Calculated properties

Q: What does r²SCAN+rVV10 give for a single Zn adatom on TiN(111) with 1 ML of O occupying the sites of the next N layer (remark: an idealized termination)?
A: The d$_{min}$(adatom–O) at the lowest-energy adsorption site is 3.06 Å, the adatom z coordinate at its ground-state site, with the clean surface's topmost atom at z = 0 is 2.76 Å, the Bader charge at the most stable site is 0.08 e and the unsigned Hirshfeld spin moment of the adatom in its ground-state adsorption site is 0.00 μB.

Q: What does r²SCAN+rVV10 give for a single Au adatom on bare MgO(100)?
A: The shortest interatomic distance to O at the top of the lowest hopping barrier is 2.71 Å, the height h at the TS of the most favorable hop, above the top atom of the clean surface is 2.26 Å, the Bader charge at the saddle point of the lowest-barrier hop is -0.28 e and the absolute Hirshfeld spin moment of the adatom at the saddle point of the easiest hop is 0.67 μB.

Task: estimate the r²SCAN+rVV10 result for a single Cl adatom on bare rutile TiO2(110) (remark: depends on the slab's thickness).
Answer: shortest interatomic distance to O at the top of the lowest hopping barrier 2.35 Å, height h at the TS of the most favorable hop, above the top atom of the clean surface 0.95 Å, Bader charge at the saddle point of the lowest-barrier hop -0.29 e and absolute Hirshfeld spin moment of the adatom at the saddle point of the easiest hop 0.55 μB